Crystal  Functional  Remark  Result
Pm-3m KNiF3(100)/I4mm BaSrTi2O6(110) [perovskite (100)] heterostructure  r2SCAN+rVV10 with HSE06 band edges  -  ΔEv (film relative to the substrate) -1.94 eV; ΔEc (film relative to the substrate) 1.00 eV
Ir(111) on TiO2(001) (brookite structure)  r2SCAN+rVV10  this method failed a lab check: a work of adhesion's change between two substrates  interface separation energy 1.42 J/m^2; W_adh (upper limit 2 × metal surface energy) 1.42 J/m^2; Young–Dupré contact angle 121 deg
Cmcm InI(001) on P63/mmc MoTe2(0001)  r2SCAN+rVV10  -  work of separation per unit area 0.30 J/m^2; shortest distance across the interface 3.72 Å; interface dipole potential 0.11 eV
W2B/4H-SiC(000-1) metal-semiconductor junction  r2SCAN with HSE06 band edges  this method failed its lab check  n-type Schottky barrier 1.30 eV; p-type Schottky barrier 1.84 eV
C2/c BiO2(100) deposited on Pmc2_1 InGaN2(010) [wurtzite (10-10)]  r2SCAN+rVV10  -  work of separation per unit area 1.06 J/m^2; shortest distance across the interface 2.18 Å; interface dipole potential -0.94 eV
R32 Ni3S2(10-11)/Pnma Sb2S3(100) Schottky contact  r2SCAN+rVV10 with HSE06 band edges  this method failed a lab check: a barrier's change between two metals on one substrate  n-type Schottky barrier 0.50 eV; p-type Schottky barrier 1.29 eV
Zr2Si on 6H-SiC(000-1)  r2SCAN with HSE06 band edges  this method failed its lab check  n-type Schottky barrier 1.07 eV; p-type Schottky barrier 1.84 eV
Fm-3m TiN(100) deposited on Fm-3m Rh(100)  r2SCAN+rVV10  -  work of separation per unit area 3.03 J/m^2; shortest distance across the interface 2.19 Å; contact potential difference -2.37 eV
Pd3Ir on amorphous HfO2  r²SCAN  a learned potential made the glass  work function of the separated electrode 4.758 eV; ideal work of separation with unrelaxed surfaces 1.362 J/m^2
ZrAs on 4H-SiC(000-1)  r2SCAN with HSE06 band edges  this method failed its lab check  n-type Schottky barrier 1.18 eV; p-type Schottky barrier 1.95 eV
O-terminated PtCoO2(0001) (delafossite structure) with a Cd(0001) overlayer  r2SCAN+rVV10  -  vertical distance across the interface 2.30 Å
P4/mmm K2PdCl4(001) deposited on Pnma CaSc2O4(001)  r2SCAN+rVV10  -  work of separation per unit area 0.69 J/m^2; shortest distance across the interface 2.60 Å; interface dipole potential -2.73 eV
NiSi2/Si(001) metal-semiconductor junction, with N segregation  r2SCAN with HSE06 band edges  this method failed its lab check  n-type Schottky barrier 0.35 eV; p-type Schottky barrier 0.77 eV
CaF2(111) (fluorite structure) with a Ba(110) overlayer  r2SCAN+rVV10  this method failed a lab check: a work of adhesion's change between two substrates  interface separation energy 0.30 J/m^2; W_adh (upper limit 2 × metal surface energy) 0.30 J/m^2; Young–Dupré contact angle 104 deg
ScGa3/Ge(110) metal-semiconductor junction  r²SCAN  -  interfacial energy 0.42 J/m^2
P4mm PbTiO3(100) deposited on F-43m InSb(110)  r2SCAN+rVV10  -  work of separation per unit area 0.36 J/m^2; shortest distance across the interface 2.16 Å; interface dipole potential -0.07 eV